## FeIr2Mg (Fm-3m, no. 225), neutral Fe vacancy, vs. pure elements, 32 atoms/cell
HSE results
remark: doubtful: it includes the strain energy of another functional's geometry
formation energy: 4.66 eV

## Pt6SbZn (Fm-3m, no. 225), neutral Zn vacancy, vs. pure elements, 32 atoms/cell
r²SCAN+rVV10 results
remark: doubtful
formation energy: 2.12 eV

## CdI2 (cadmium(II) iodide), neutral I vacancy in a sheet, I-rich environment, 36 atoms per supercell
HSE results
remark: doubtful: it includes the strain energy of another functional's geometry
formation energy: 2.85 eV

## Cu2Mg4Y (R-3m, no. 166), neutral Y vacancy, vs. pure elements, 28 atoms/cell
HSE results
remark: doubtful: it includes the strain energy of another functional's geometry
formation energy: 1.72 eV

## BGe2Ru2Sr (P4/mmm, no. 123), neutral C at an interstitial site, vs. pure elements, 24 atoms/cell
PET-OMAD-S (machine-learned potential) results
formation energy: 2.49 eV

## La3Cu4P4 (Immm), neutral P vacancy (5-fold site), 33-atom cell, from the pure elements
r²SCAN+SOC results
remark: doubtful: it includes the strain energy of another functional's geometry
formation energy: 3.24 eV

## BiCuIn4Se8 (R3m, no. 160), neutral Se vacancy (next to 1 Cu and 3 In), vs. pure elements, 28 atoms/cell
LDA results
remark: doubtful: it includes the strain energy of another functional's geometry
formation energy: 1.90 eV

## Al2Ru3TaTi4 (P4mm, no. 99), neutral Ru-on-Al antisite (next to 4 Al, 2 Ru and 8 Ti), vs. pure elements, 40 atoms/cell
r²SCAN results
formation energy: -1.14 eV

## Fe5Hf (F-43m, no. 216), neutral Hf vacancy, Fe-rich environment, 24 atoms per supercell
N12 results
remark: doubtful: it includes the strain energy of another functional's geometry
formation energy: 4.81 eV

## RuSbP (Pmn21), neutral Ru vacancy, 24-atom cell, from the pure elements
GGA-PBEsol results
formation energy: 3.21 eV

## Ba3NaO6Sb (R-3c, no. 167), neutral Ba vacancy, vs. pure elements, 44 atoms/cell
PET-OMat-S+D3(BJ) (machine-learned potential) results
formation energy: 7.95 eV

## Mo2TaTi (P4/mmm, no. 123), neutral Mo-on-Ta antisite, vs. pure elements, 32 atoms/cell
r²SCAN results
formation energy: -0.05 eV

## MnSnIn4S8 (R3m), neutral S vacancy (next to 3 In and 1 Sn), 28-atom cell, from the pure elements
r²SCAN results
remark: not the ground state; doubtful
formation energy: 2.00 eV

## Al6Ge2Pd (P31m, no. 157), neutral H at an interstitial site, vs. pure elements, 27 atoms/cell
HSE results
remark: doubtful: it includes the strain energy of another functional's geometry
formation energy: 0.50 eV

## In6GaSn2 (C2/m), neutral Sn vacancy, 27-atom cell, from the pure elements
r²SCAN results
formation energy: 0.07 eV

## Cs2ZrCl6 (cesium hexachlorozirconate) (Fm-3m, no. 225), neutral Cs vacancy, vs. pure elements, 36 atoms/cell
optB88-vdW results
remark: doubtful: it includes the strain energy of another functional's geometry
formation energy: 6.42 eV

## Ba4I2PdSe (P2/m, no. 10), neutral Ba vacancy (next to 3 I, 1 Pd and 2 Se), vs. pure elements, 32 atoms/cell
HSE results
remark: doubtful: it includes the strain energy of another functional's geometry
formation energy: 0.72 eV

## Ag2Mg3Y3Zn (P31m, no. 157), neutral Zn-on-Ag antisite, vs. pure elements, 27 atoms/cell
AM05 results
remark: doubtful: it includes the strain energy of another functional's geometry
formation energy: 0.02 eV

## Hf2Zr2Co2In5 (P2/m), neutral Zr vacancy, 33-atom cell, from the pure elements
GGA-PBEsol results
formation energy: 2.58 eV

## HgIn2S4 (mercury indium sulfide) (I4_1/amd, no. 141), neutral In vacancy, vs. pure elements, 28 atoms/cell
r²SCAN-L results
remark: doubtful: it includes the strain energy of another functional's geometry
formation energy: 5.60 eV

## Ge2La2NSc2 (I4/mmm, no. 139), neutral La-on-Sc antisite, vs. pure elements, 35 atoms/cell
HSE results
remark: doubtful: it includes the strain energy of another functional's geometry
formation energy: 1.79 eV

## Ga2Al4P3As3 (Pm), neutral Al vacancy (site 1 of 4), 24-atom cell, from the pure elements
LDA results
remark: doubtful
formation energy: 4.32 eV

## BeO (beryllia) (P6_3/m, no. 176), neutral interstitial Be, Be-rich environment, 36 atoms per supercell
MS2 results
remark: doubtful: it includes the strain energy of another functional's geometry
formation energy: 2.39 eV

## CsF6RbTe (P3, no. 143), neutral F vacancy (2-fold site), vs. pure elements, 27 atoms/cell
r²SCAN results
formation energy: 4.22 eV